Calculated properties

Q: What does ωB97M-V/C-PCM//B3LYP-D4 give for the aqueous cleavage of the Si-Ge bond of SiH(OH)2-GeH3 (a cluster model of SiGe) by F⁻ with NH4⁺ (3 further explicit waters, etchant at 1 mol/L, its parts already together, associative path) (remark: this method missed its lab check)?
A: The Gibbs energy of the product complex relative to the separated reactants (25 °C) is -77.1 kJ/mol.